Calculated properties

| Compound | Space group | System | Theory | Remark | Result |
|---|---|---|---|---|---|
| the reaction Ti(N(CH3)2)(NH)* + H* → Ti(NH)* + HN(CH3)2* on N/Ti-terminated TiN(100) | - | - | harmonic transition-state theory on rev-vdW-DF2 | this method missed its lab check on barriers; the saddle is only one stage's, and another may be higher; DFT didn't follow the whole path | log10 of the forward rate constant in s⁻¹ (200 °C, per site at unit coverages) -3.2; log10 of the forward rate constant in s⁻¹ (300 °C, per site at unit coverages) -0.3; log10 of the forward rate constant in s⁻¹ (400 °C, per site at unit coverages) 1.8; log10 of the backward rate constant in s⁻¹ (300 °C, per site at unit coverages) 8.6 |
| fluorine substituting for oxygen in amorphous InGaZnO4 with a low density of 5.24 g/cm³ | - | mean over 3 sites with 2 Ga around the defect's anion, Fermi level at the conduction band minimum, against ½F2 and ½O2 | DFT-HSE06 | a learned potential made the glass; not checked against measurements | formation energy (charge +1) -0.50 eV |
| Rh3 W1 | P6_3/mmc, hexagonal | - | DFT-HSE06 | not checked against measurements; this method has a lower state, which isn't used | product ρλ of resistivity and mean free path (constant mean free path, along a) 12.9 ×10⁻¹⁶ Ω m²; product ρλ of resistivity and mean free path (constant mean free path, along c) 8.45 ×10⁻¹⁶ Ω m²; product ρλ of resistivity and mean free path (constant mean free path, averaged over directions) 11.0 ×10⁻¹⁶ Ω m² |
| a Si dangling bond (backed by two Ge and one Si) near the interface of HfO2/SiO2 on Si0.75Ge0.25(001) strained to Si | - | 0.6 Å into the Si0.75Ge0.25 from interface 4, the lower (001) face of Si0.75Ge0.25 against SiO2, total charge 0, reaction: Si-H + HF → Si-F + H2 | r2SCAN+rVV10 | one path at one site in one model; the products have a lower arrangement; not checked against measurements | reverse barrier 1.88 eV; reaction energy (final less initial state) -0.23 eV |
| acetic acid adsorbed on β-Si3N4(0001) with 6.0 NH2 and 6.0 NH per nm² | - | adsorbed without dissociation, 0.67/nm² | r2SCAN+rVV10 | - | deformation energy of the surface 0.17 eV; deformation energy of the adsorbate 0.18 eV; interaction energy of the deformed adsorbate and surface -1.11 eV; nonlocal dispersion term of the adsorption energy -0.18 eV |
| amorphous Ga-Zn mixed oxide with a molar Ga-to-Zn ratio of 1:1 | - | O atom (bonded to 4 Zn; 2.89 Å from the defect) at an O vacancy (charge +2; the missing O was bonded to 1 Ga and 3 Zn; nearest metals Ga at 2.5 Å, Zn at 2.6 Å, Zn at 2.7 Å, Zn at 2.8 Å and Ga at 3.6 Å) | DFT-r2SCAN | such values missed their lab check; a learned potential made the glass; includes a lasting rearrangement of the glass | quadrupole coupling C_Q of ¹⁷O 2.66 MHz; field-gradient asymmetry η 0.72 |
| AlN(10-10), with one OH on each top Al and one H on each top N, after adsorbing 6.5 HF per nm² | - | reaction HF(g) → HF(surface, split or whole), cell area 0.93 nm² | r2SCAN+rVV10 | not checked against measurements; a rebuilt layer, which a real surface needn't reach; the starting surface has a lower form | mean reaction energy (from zero up to this coverage) -2.16 eV; mean reaction energy (from 4.3 per nm² up to this coverage) -1.76 eV |
| the reaction BN* → B* + N* on Al-terminated γ-TiAl(110) | - | - | optB88-vdW//rev-vdW-DF2 | not checked against measurements | reaction energy (each species adsorbed separately) -0.20 eV |
| W | Im-3m | free-standing 1.79 nm thick (110) film, 8 atomic layers, 300 K, current along [001] | PBEsol + non-self-consistent spin-orbit coupling on rescaled r2SCAN geometries | not checked against measurements | ballistic conductance per width (Fermi level shifted by -0.2 eV) 23.2 G₀/nm; ballistic conductance per width (Fermi level shifted by -0.1 eV) 23.1 G₀/nm; ballistic conductance per width (Fermi level shifted by +0.1 eV) 24.8 G₀/nm; ballistic conductance per width (Fermi level shifted by +0.2 eV) 25.5 G₀/nm |
| gas-phase dissociative electron attachment e⁻ + InMe2Ph → InMePh + CH3⁻ | - | - | ωB97M-V//ωB97X-D3(BJ) | not checked against measurements | thermochemical threshold energy at 0 K 2.73 eV |
| amorphous SiO2 with 4.1 × 10¹⁴ Si-CH3 groups/cm² | - | etch step (*O)3Si(CH3) + H2O(g) → (*O)2Si(CH3)(OH) + *OH (H2O breaking the Si-O back bond), Si site, reactant r(Si-O) = 1.61, 1.64, 1.66 Å and r(Si-C) = 1.84 Å, rupture of the 1.66 Å bond, A_cell = 1.45 nm² | HSE06-D3(BJ)//r2SCAN+rVV10 | not checked against measurements; one patch of a glass that a learned potential made; one site of one small amorphous model | adsorption energy before reaction (negative if bound) -0.40 eV; reaction energy (from the separated reactants to the product, at the best site found) -1.37 eV |
| gas-phase reaction CH3CH2CH2N(CH3)CH3 → CH3N(CH2)CH3 + C2H5 | - | - | a collision-limit estimate on r2SCAN-D4//PBE0-D3(BJ) with Lindemann falloff | not checked against measurements | log10 of an upper bound on the rate constant in s⁻¹ (300 °C, in 100 Pa of N2) -6.3 |
| (Mg, Ta) co-doped layered hexagonal AlN with 16.7% Mg and 8.33% Ta on the cation sites, layers held flat | - | 0 GPa, Al36Mg8Ta4N48 quasirandom supercell, single configuration | DFT (LDA) | not checked against measurements | lattice constant a 3.352 Å; lattice constant c 4.151 Å |
| aqueous peracetic acid oxidation of the Ge-Si bond in a Ge(OSiH3)3-SiH3 cluster representing SiGe with a native oxide layer | - | microsolvated by 3 additional H2O, c(etchant) = 1 mol/L, oxidation in multiple steps | ωB97M-V/SMD//B3LYP-D4 | this method missed its lab check; no saddle was found, so a constrained structure stands in for it | Gibbs energy of the first transition state relative to the separated reactants (Si-O forms, 25 °C) 33.1 kJ/mol |
| CH2CNHCH* → CH2CNHC* + H* on Co(0001) | - | - | optB88-vdW//rev-vdW-DF2 | the same calculation in rev-vdW-DF2 missed its lab check | activation barrier from the adsorbed reactant 0.63 eV |
| short-circuited Mo(110)/wurtzite AlN(0001)/Mo(110) capacitor | - | 8 cation planes thick, bcc Mo strained to fit the film, abrupt single-domain model, at the interface that the polarization points toward | r2SCAN+rVV10 | not checked against measurements | distance from the film's outermost cations to the electrode's first plane 2.58 Å; buckling of the electrode's first plane 0.13 Å; Bader charge of the nearer half of the electrode -4.04 e/nm²; mean Bader charge of the film's outermost N -2.39 e; greatest height of the film's N beyond its outermost cations -0.61 Å |
| AlN (wurtzite), Zn content 16.7% and Si content 16.7% of cation sites | - | film orientation (0001), 0% biaxial strain, Al32Zn8Si8N48 simulation cell, one quasi-random structure | r2SCAN+rVV10 | - | effective coordination number of Al 3.9; mean bond length of Al 1.881 Å; effective coordination number of Zn 3.9; mean bond length of Zn 2.007 Å; effective coordination number of Si 3.9; mean bond length of Si 1.767 Å |
| gas-phase reaction W(NEtMe)6 → WH(NEtMe)5 + MeN=CHMe | - | - | PBE0-D3(BJ) | - | magnitude of the transition state's imaginary frequency 184 cm-1; C-H distance in the transition state (breaking bond) 1.316 Å; W-N distance in the transition state (breaking bond) 3.124 Å; W-H distance in the transition state (forming bond) 1.878 Å |
| SiGe (F-43m) at a substitutional Sn doping level of 7.3×10²⁰ cm⁻³ (Si-site dopant fraction x = 3.12%) | - | non-SOC calculation, ordered alloy host at its undoped r2SCAN lattice constants, periodic neutral impurity array | DFT-r2SCAN | the same calculation in HSE06 missed its lab check | computed change in the band gap on doping (between the host-like band edges) -0.033 eV |
| gas-phase reaction Mo(CH2CHCHCH2)3 → Mo(CH2CHCHCH2)2 + CH2CHCHCH2 | - | - | a collision-limit estimate on CCSD(T)//PBE0-D3(BJ) with Lindemann falloff | not checked against measurements; a ground state's spin is unsure; the products need a change of spin | log10 of an upper bound on the rate constant in s⁻¹ (300 °C, in 100 Pa of N2) 4.5 |
| reaction Mo(HN(CH3)2)(N(CH3)2)3(NH)* → Mo(N(CH3)2)3(NH)* + HN(CH3)2* on Mo/N-terminated β-Mo2N(001) | - | - | rev-vdW-DF2 | the barrier may be too low, as DFT didn't follow the whole path; a much lower path may exist; the saddle is mainly another motion than the bond's breaking | Mo-N distance in the transition state (breaking bond) 3.51 Å; magnitude of the transition state's imaginary frequency (rigid slab) 95 cm-1; net Bader charge on the adsorbate in the transition state -0.62 e; zero-point correction to the forward barrier -0.17 eV |
| one Ag atom on free-standing monolayer 1H-MoS2 with Nb in place of one Mo | - | where it lands, in a periodic sheet of 81 atoms | HSE06+rVV10 on r2SCAN+rVV10 geometries | - | highest filled level relative to the vacuum (on the atom's side) -5.95 eV; lowest empty level relative to the vacuum (on the atom's side) -3.86 eV |
| polar Pca2₁ Hf0.5Zr0.5O2 containing Mg on 3.12% of cation sites together with compensating O-site vacancies on 1.56% of O sites | - | (001) epitaxial film, biaxial strain of -1%, alloy modelled by one Zr16Hf15MgO63 SQS, spatially uniform switching via a tetragonal structure | HSE06 on r2SCAN+rVV10 geometries | not checked against measurements | switching barrier 48.1 meV per formula unit |
| free-standing (010) slab of antipolar orthorhombic (Pbca) HfO2 with 6 cation layers | - | orientation referred to a 10.0 Å × 5.2 Å × 5.0 Å cell, in-plane strain εxx = εyy = -3%, uncovered faces | r2SCAN+rVV10 | not checked against measurements | mean bond length of O bound to 2 cations (at the surface) 1.99 Å; mean Bader charge of O bound to 2 cations (at the surface) -1.26 e; mean bond length of O bound to 3 cations (at the surface) 2.03 Å; mean Bader charge of O bound to 3 cations (at the surface) -1.29 e; mean bond length of O bound to 4 cations (at the surface) 2.17 Å; mean Bader charge of O bound to 4 cations (at the surface) -1.32 e |
| In3Te4 | R-3m | r2SCAN structure | r2SCAN with spin–orbit coupling | without dispersion, so weakly bound layers or chains may lie too far apart | product ρλ of resistivity and mean free path (constant mean free path, along a) 30.7 ×10⁻¹⁶ Ω m²; product ρλ of resistivity and mean free path (constant mean free path, along c) 193 ×10⁻¹⁶ Ω m²; product ρλ of resistivity and mean free path (constant mean free path, from the conductivity's mean over directions) 42.7 ×10⁻¹⁶ Ω m² |
| NiSi2 | Fm-3m | randomly placed Ni vacancies, 2.9 per 100 lattice sites, or 9% of the Ni sites | DFT-PBEsol | - | density of states at the Fermi level 0.32 states/(eV atom) |
| monoclinic ZrO2 | P2_1/c, monoclinic | point defect Sb_Zr, charge -1, atom: O with 2 Zr at 2.08 to 2.11 Å and 1 Sb at 2.09 Å, 2.1 Å from the defect | PBEsol ΔSCF on r2SCAN geometries | such values missed their lab check | core-level O 1s binding-energy shift (relative to the same site in the perfect crystal) -0.02 eV; core-level O 1s binding-energy shift (relative to the mean over O's sites in the perfect crystal) -0.24 eV |
| SiBrN(CH3)2(ads) → SiN(CH3)2(ads) + Br(ads) on Si-terminated tetragonal WSi2(112) | - | - | harmonic transition-state theory on optB88-vdW//rev-vdW-DF2 | the same calculation in rev-vdW-DF2 missed its lab check on barriers | log10 of the forward rate constant in s⁻¹ (200 °C) 9.6; log10 of the forward rate constant in s⁻¹ (300 °C) 10.1; log10 of the forward rate constant in s⁻¹ (400 °C) 10.5; log10 of the backward rate constant in s⁻¹ (300 °C, per site at unit coverages) 8.0 |
| regular O atom near the a-SiO2/a-InGaZnO4 interface | - | 6.4 Å into the amorphous InGaZnO4 from interface 1, total charge +1, reaction: O-H → H on another O, sought towards the channel's middle | HSE06 + transition-state theory with a kT/h prefactor | one path at one site in one model; not checked against measurements | log10 of the zero-point-corrected reverse rate per second (at 125 °C) 10.8; log10 of the zero-point-corrected reverse rate per second (at 400 °C) 11.9 |
| amorphous indium gallium zinc oxide with an atomic ratio of In:Ga:Zn = 2:1:3 | - | Zn atom (bonded to 5 O at 1.94 to 2.24 Å), quenched structure 2, no defects | r2SCAN with semicore states | such values missed their lab check; a learned potential made the glass; the sign means little, as η is near 1 | quadrupole coupling C_Q of ⁶⁷Zn 14.1 MHz |
| aqueous conversion of [Y(C3H2O4)(H2O)5]⁺ (capped trigonal prismatic, singlet, ligand bound by 2 carboxyl O) to [Y(C3H2O4)(H2O)8]⁺ (tricapped trigonal prismatic, singlet, ligand bound by 1 carboxyl O) | - | balanced by liquid water; ligand, in any protonation state: malonate | ωB97M-V/SMD//B3LYP-D4 with no outer waters | not checked against measurements | standard Gibbs energy change at 25 °C 29.9 kJ/mol |
| amorphous Al2O3 surface with an OH density of 7.2 nm⁻² | - | reaction Ru(tmm)(CO)3 → Ru(tmm)(CO)2* + CO (Ru(tmm)(CO)3 = tricarbonyl(trimethylenemethane)ruthenium), supercell area of 1.11 nm² | r2SCAN+rVV10 | not checked against measurements; one patch of a glass that a learned potential made; the slab has a lower form | reaction energy (from the separated reactants to the adsorbed products) 0.26 eV; reaction energy (from the separated reactants to the separated products) 0.58 eV; desorption energy of the gaseous product 0.32 eV |